DFT results

According to DFT (PBEsol), tetragonal CrRh4CuAl2 (P4/mmm) has a formation energy from the elements of -0.55 eV/atom. According to DFT (PBEsol), Nb3V3Fe2 (C2/m) has an electronic density of states near the Fermi level (within about 0.2 eV) of 0.742 states/eV per atom and an energy measured from that of the Fmmm ordering with an unlike-pair fraction of 75% of -16.56 meV atom⁻¹. According to DFT (PBEsol), BaScAlO4 (Imma) has an orientationally averaged effective hole mass (harmonic average) of 1.169 m₀. According to r2SCAN meta-GGA, trigonal NaLiNb2S4 (P-3m1) has a formation energy from the elements of -1.49 eV/atom.